First-principles data

Within r²SCAN+U, TiVO3 (C2/m) is found to have a density of 4.47 g/cm3 and an energy relative to competing phases of 40 meV/atom.